Computed values

Calculations on Ca2NiN2 (space group I4/mmm) with r2SCAN yield a theoretical minimum direct energy gap of 1.06 eV.